Computed values

| crystal | symmetry | functional | electron effective mass [mₑ] |
|---|---|---|---|
| O$_9$RuSe$_3$ | Cc | r2SCAN | 7.20 |
| CsHfNO | Pca2$_1$ | r2SCAN | 1.20 |
| O$_6$Sr$_3$V$_2$ | P-1 | r2SCAN+U | 10.00 |
| HfRb$_3$S$_3$ | C2/m | r2SCAN+rVV10 | 1.10 |